{"formula": "elementary step RuH(PF2)2(PF3)* + * → RuH(PF2)2* + PF3* on Ru(0001)", "xc": "harmonic transition-state theory on RPBE//rev-vdW-DF2", "remark": "only an estimate, as no saddle converged", "log10 of the forward rate constant in s⁻¹ (200 °C)": -3.7, "log10 of the forward rate constant in s⁻¹ (300 °C)": -0.8, "log10 of the forward rate constant in s⁻¹ (400 °C)": 1.3, "log10 of the backward rate constant in s⁻¹ (300 °C, per site at unit coverages)": 0.5}
{"formula": "elementary step Mo(CH2CHCH2)* + * → Mo* + CH2CHCH2* on Mo(321)", "xc": "harmonic transition-state theory on RPBE//rev-vdW-DF2", "remark": "the barrier may be too low, as DFT didn't follow the whole path", "log10 of the forward rate constant in s⁻¹ (200 °C)": 6.0, "log10 of the forward rate constant in s⁻¹ (300 °C)": 7.3, "log10 of the forward rate constant in s⁻¹ (400 °C)": 8.2, "log10 of the backward rate constant in s⁻¹ (300 °C, per site at unit coverages)": 6.0}